Compound & Space group & System & Theory & Remark & Result \\
\hline
amorphous Ga-Zn oxide (Ga:Zn = 1:2) & - & Zn atom (bonded to 4 O at 1.91 to 2.04 Å), defect-free, quenched sample 1 & r²SCAN with semicore states & such values missed their lab check; a learned potential made the glass & quadrupole coupling C_Q of ⁶⁷Zn 17.9 MHz \\
SiMe4 adsorbed on bare amorphous InGaZnO4 & - & coverage 0.86 per nm², intact & r²SCAN+rVV10 & one small patch, and a learned potential made the glass & deformation energy of the surface 0.09 eV; deformation energy of the adsorbate 0.10 eV; interaction energy of the deformed adsorbate and surface -1.04 eV; nonlocal dispersion term of the adsorption energy -0.34 eV \\
bare tungsten(110) & - & reaction Hf(NMe2)4 → C8H23HfN4* + H* (by C-H scission; Hf(NMe2)4 = tetrakis(dimethylamido)hafnium) at a full inhibitor layer of 2,2,6,6-tetramethyl-3,5-heptanedione (enol) (bound by Hthd → C11H19O2* + ½ H2; 1.3 per nm²), less one molecule per cell,, lateral cell area 1.48 nm², under 10 Pa of gas & transition-state theory on optB88-vdW//r²SCAN+rVV10 & not checked against measurements; with estimated vibrations & Arrhenius activation energy of the reaction from the adsorbed state (250 °C) 0.43 eV; log10 of the rate constant of the reaction from the adsorbed state in s⁻¹ (250 °C) 9.0; log10 of the reverse rate constant in s⁻¹ (250 °C) 3.7; log10 of the reaction probability per collision (250 °C) 0.0 \\
monoclinic gallium oxide & - & As atom occupying an O lattice site, on O bonded to 3 Ga at 1.87 Å on average, magnetization 1 μB per cell at charge +2 and 0 μB per cell at charge +1, not the lowest-energy form at charge +2 & DD-r²SCAN & one charge is never the lowest (negative U) & mass-weighted displacement ΔQ between the charge states (+2/+1) 2.92 amu^½ Å; largest displacement of an atom between the charge states (+2/+1) 0.16 Å \\
loss of C$_2$H$_4$ from gas-phase Rh(C$_2$H$_4$)(CO)⁺ to form Rh(CO)⁺ & - & - & ωB97M-V//ωB97X-D3(BJ) & not checked against measurements; a ground state's spin is unsure & dissociation energy at 0 K 1.65 eV \\
gaseous Ti(C11H19O4)2(NMe2)2 (C11H19O4 has SMILES CC(C)(C)OC(=O)C=C([O-])OC(C)(C)C) & - & from the crystal with space group P-1, 4 formula units per primitive cell & rev-vdW-DF2 & - & dipole moment 0.58 D; mean Ti-O bond length 2.056 Å; mean Ti-N bond length 1.937 Å \\
bare molybdenum(110) & - & reaction [C6H17N2Si]* + Mo(NtBu)2(NMe2)2 → NMe2* + [C6H17N2Si]Mo(NtBu)2(NMe2)* (Mo(NtBu)2(NMe2)2 = bis(tert-butylimido)bis(dimethylamido)molybdenum) at a full inhibitor layer of bis(dimethylamino)dimethylsilane (bound by SiMe2(NMe2)2 → SiC6H17N2* + ½ H2; 2.0 per nm²), 1.54 nm² of surface per supercell & rev-vdW-DF2//r²SCAN+rVV10 & not checked against measurements & reaction energy (from the separated reactants to the adsorbed products) 1.13 eV \\
4H-silicon carbide & - & Zr atom occupying a Si lattice site, 4H, Si k site, neutral defect, directionally averaged & PBEsol (partly with r²SCAN force constants) + T-matrix and Boltzmann transport & the same calculation in r2SCAN missed its lab check; from a small supercell, whose images affect the defect strongly & threshold defect concentration (lowering the lattice thermal conductivity at 300 K by 10%) 1e+18 cm⁻³; threshold defect concentration (lowering the lattice thermal conductivity at 300 K by 50%) 3.9e+19 cm⁻³ \\
titanium disilicide & No. 70 & C54, lattice parameters b < a < c, under purely uniaxial tensile stress in the [010] direction & r2SCAN & - & strain energy (at 15% tensile strain) 217.9 meV/atom; strain energy (at 17.5% tensile strain) 277.3 meV/atom; strain energy (at 20% tensile strain) 337.7 meV/atom; strain energy (at 22.5% tensile strain) 396.8 meV/atom \\
copper & No. 225 & vacancy-trapped oxygen, O adjacent to 4 Cu & RPBE on rescaled r²SCAN geometries & not checked against measurements & binding energy of interstitial O to the vacancy (positive if they attract, without zero-point energy) 0.78 eV; binding energy of interstitial O to the vacancy (positive if they attract, with zero-point energy from r2SCAN) 0.81 eV \\
amorphous indium-gallium oxide (3:1 In:Ga) & - & O atom (bonded to 2 In and 1 Ga; 2.89 Å from the defect) (the higher in coupling of 2 such) at an O vacancy holding one H (charge -1; as H on metal; the missing O was bonded to 1 In and 2 Ga; nearest metals Ga at 1.8 Å, In at 2.0 Å, Ga at 2.7 Å, Ga at 3.0 Å and Ga at 3.5 Å) & r2SCAN & such values missed their lab check; a learned potential made the glass; it may ionize in a larger cell; metals trap two of the electrons, and in HSE06 such forms are almost never as stable as charge +1; the sign means little, as η is near 1 & quadrupole coupling C_Q of ¹⁷O -4.62 MHz; field-gradient asymmetry η 0.95 \\
thermal ALD of Rh on Rh(111) from Rh(C2H4)2(acac), then NH3 & - & doses: 10 Pa for 2 s then 100 Pa for 10 s, with 5 s purges, acac: acetylacetonate & a mean-field microkinetic model on rev-vdW-DF2 (worse than guessing on published processes) & this model missed its lab check; the model has no sink for the precursor's carbon, so any that stays limits growth; no sign that the precursor is stable; saturation is unsure, as dense layers rebuild the surface; rests on which adsorbates are assumed to crowd each other; the precursor may go on decomposing, so the real window may end far lower; the film may be impure & highest temperature of the ALD window (scanned from 50 to 400 °C) 400 °C \\